crystal & system & functional & remark & result \\
\hline
Si substituting for Ir at the Σ3 (112)[1-10] symmetric tilt grain boundary in CsCl-type IrAl & one solute atom per 0.88 nm² & RPBE & not checked against measurements & ΔE$_{seg}$ for the lowest-energy segregation site, bulk IrAl substitutional reference (negative = attractive) -0.99 eV \\
P substituting for Al at the metastable form of the coincidence interface of IrAl(110) with O-terminated α-quartz SiO2(0001) & solute replacing Al, d = 0.6 Å from the interface plane, solute density 1/1.27 nm⁻², coincidence cell 10:6, twist 0°, ε(SiO$_2$) = 1.4%, -0.6% & r²SCAN & not checked against measurements; an idealized interface, with no sites tried inside the SiO2; the partner has distorted; the clean interface may be only metastable; the host has moments that may be an artifact & ΔE$_{seg}$ from a substitutional site in bulk IrAl (negative = attractive) -2.20 eV \\